DFT results

Calculations on LaAgSe2 (P212121) with r2SCAN+rVV10 yield a calculated least direct gap of 1.96 eV.

With DFT-HSE06, we obtain for ScInO3 (Pnma) a calculated least direct gap of 4.45 eV and a calculated band gap with spin-orbit coupling of 4.44 eV.

Calculations on C9H14AgN5S3 (P63/m) with DFT-HSE06 yield a calculated least direct gap of 4.33 eV and a calculated band gap with spin-orbit coupling of 4.29 eV.

Calculations on Sn(SeO3)2 (tin(IV) selenite) (P21/c) with DFT-HSE06 yield a calculated least direct gap of 5.25 eV, a calculated band gap with spin-orbit coupling of 4.95 eV and a calculated least direct gap with spin-orbit coupling of 5.25 eV.

With DFT-r2SCAN, we obtain for Ag3PO4 (Pmn21) a calculated least direct gap of 0.69 eV.

With DFT-r2SCAN, we obtain for Zn3Ga2Se6 (R3) a calculated least direct gap of 1.73 eV.

Calculations on CaAl2Se2S2 (Cccm) with GW (G₀W₀@r2SCAN) yield a calculated least direct gap of 5.14 eV, a quasiparticle weight at valence top of 0.79, a quasiparticle weight at conduction bottom of 0.82, a calculated band gap with spin-orbit coupling of 4.99 eV and a calculated least direct gap with spin-orbit coupling of 5.10 eV.

Calculations on SrP2O6 (strontium metaphosphate) (C2/c) with DFT-HSE06 yield a calculated least direct gap of 7.59 eV and a calculated band gap with spin-orbit coupling of 7.59 eV. Measurements on SrP2O6 (amorphous) find an optical gap of 6.8 eV (metaphosphate glass, thin sample, edge at 180 nm, VUV transmission edge).

With DFT-HSE06, we obtain for Ca2EuV2O8 (R-3m) a calculated least direct gap of 1.36 eV.

Calculations on MnPd3O8 (R-3m) with DFT-HSE06 yield a calculated least direct gap of 3.12 eV.

With DFT-HSE06, we obtain for KLiPuS3 (Cmcm) a calculated least direct gap of 1.81 eV.

With r2SCAN+rVV10, we obtain for CsSnAs (C2/m) a calculated least direct gap of 0.13 eV and a calculated band gap with spin-orbit coupling of 0.12 eV.